* SrLaYBiSe6 (No. 14): DFT-r2SCAN net magnetization 0.00 μB per atom
* Mg3Mo2O6 (No. 15): r2SCAN+U formation energy from the elements -2.49 eV atom⁻¹
* MnFeB (No. 63), (101) slab: DFT-r2SCAN work function φ 4.74 eV
* Zr3B2 (No. 127): DFT-r2SCAN site magnetic moment (max.) 0.43 μB, spontaneous magnetization 0.00 T, magnitude of the spin polarisation of the Fermi-level density of states 0.00 %, energy advantage of parallel spin alignment over the best alternative arrangement -7 meV per magnetic atom